Calculated properties

PrMoO3 (space group Pnma) by r2SCAN+U (remark: 4f moments left out) -> largest atomic moment 1.68 μB, magnetisation 0.00 T, lead of parallel spins over the best other order -79 meV per magnetic atom
YCuZnAs2 (space group P3m1) by r²SCAN -> magnetic moment 0.00 μB per atom
Gd3Mg2AlSi2O12 (space group I4_1/acd) by HSE06 -> theoretical band gap 5.26 eV
Be2B2O5 (space group Cm) by r²SCAN -> magnetic moment 0.00 μB per atom
CdBe5Se6 (space group Cm) by HSE06 -> formation energy -0.86 eV per atom
TiTaB2 (space group I4_1md), (112) surface plane by r²SCAN -> surface energy 3.15 J/m²
yttrium sesquitelluride (space group Immm) by HSE06+D3 -> theoretical least direct gap 1.75 eV, density 5.67 g/cm³, energy above competing phases 74 meV/atom
TiTaVO6 (space group P4_2nm) by r2SCAN+U -> volume 10.9 Å³ per atom